Calculated properties

Cu (copper) (Fm-3m), brittle cleavage on a (100) plane containing an interstitial oxygen layer, 3.92 O per nm² or 1 per 4 primitive cells of the plane, neutral cell, cut between atomic planes 1.79 Å apart | r2SCAN+rVV10 on r2SCAN geometries (remark: not checked against measurements) | E_seg per O atom (bulk → relaxed cleavage surface, negative values weaken cohesion) -2.44 eV | relaxed (W_sep − W_sep,pure)/W_sep,pure -37.5 % | relaxed W_sep (total for the two surfaces) 2.54 J m⁻²
MoSi2 (moly disilicide) (I4/mmm), brittle cleavage on a (001) plane containing an interstitial oxygen layer, C11b structure, 2.44 O per nm² or 1 per 4 primitive cells of the plane, neutral cell, cut between atomic planes 1.33 Å apart, with Si outermost on both sides | r2SCAN+rVV10 on r2SCAN geometries (remark: not checked against measurements) | E_seg per O atom (bulk → relaxed cleavage surface, negative values weaken cohesion) -4.05 eV | relaxed (W_sep − W_sep,pure)/W_sep,pure -28.9 % | relaxed W_sep (total for the two surfaces) 3.89 J m⁻²